formula; space group; case; functional; electron work function [eV]
nickel trialuminide (NiAl3); C2/m; (010) face, 4.2 Å film; WC; 4.2